Calculations on RuNi2Ag (space group No. 166) (constrained to the CoNi2Ag lattice) with r2SCAN yield a lowest optical phonon at the zone centre (negative if imaginary) of 71.79 cm⁻¹. With r2SCAN, we obtain for Mg2CdO3 (space group No. 164) a lowest optical phonon at the zone centre (negative if imaginary) of 133.4 cm⁻¹, a mean lattice thermal conductivity at 300 K of 10.66 W/(m K), a lattice thermal conductivity across the c axis at 300 K of 11.77 W/(m K) and a mean lattice thermal conductivity at 300 K with a single isotope of each element of 11.02 W/(m K). With rVV10, we obtain for germanium monoselenide (space group No. 166) a lowest optical phonon at the zone centre (negative if imaginary) of 53.00 cm⁻¹. With PBEsol, we obtain for β-hafnium molybdate (-1.5% axial strain in the [100] direction) a lowest optical phonon at the zone centre (negative if imaginary) of 66.87 cm⁻¹. Calculations on MgHg2Zn2Se5 (space group No. 119) with HSE06 yield a lowest optical phonon at the zone centre (negative if imaginary) of 21.45 cm⁻¹. With r2SCAN, we obtain for zinc-blende CdTe (space group F-43m) (+3% uniaxial strain along [110]) a lowest optical phonon at the zone centre (negative if imaginary) of 132.0 cm⁻¹. With SevenNet-l3i5 (machine-learned potential), we obtain for Ca3ZnSn2 (space group No. 123) a lowest optical phonon at the zone centre (negative if imaginary) of 48.46 cm⁻¹. Calculations on LiVSe3 (space group No. 8) with PET-MAD-S 1.6 (machine-learned potential) yield a lowest optical phonon at the zone centre (negative if imaginary) of 67.39 cm⁻¹. With r2SCAN, we obtain for Ag3Cu (space group No. 221) a lowest optical phonon at the zone centre (negative if imaginary) of 108.3 cm⁻¹. With PBEsol, we obtain for gallium(III) nitride (biaxially strained by +2% in the (10-10) plane) a lowest optical phonon at the zone centre (negative if imaginary) of 135.7 cm⁻¹, a mean electronic relative permittivity of 6.099 and a long-wavelength refractive index (mean over directions) of 2.470. Experiment gives unstrained GaN (P63mc) a refractive index of 2.32 (at 1550 nm). Experiment gives unstrained GaN (wurtzite, P63mc) an electronic permittivity of 5.35 (high-frequency). With r2SCAN, we obtain for Cs2KCo3Se6 (space group No. 12) a lowest optical phonon at the zone centre (negative if imaginary) of 51.67 cm⁻¹. With PBEsol, we obtain for Ni6In5Sn (space group No. 155) (+1.5% shear, axes [0001] and [1-100]) a lowest optical phonon at the zone centre (negative if imaginary) of 64.84 cm⁻¹.